C diffusion along the coincidence interface of Rh(111) with bcc Ta(110), matched at 6:5 surface cells, rotated by 19.5°, Ta strained by -0.4% and -2.4% / GGA-PBEsol (remark: the same calculation in r2SCAN missed its lab check; an idealized interface; the defect probably lies lower away from the interface) / excess energy of C on an interstitial site over the most favorable C configuration there: 0.00 eV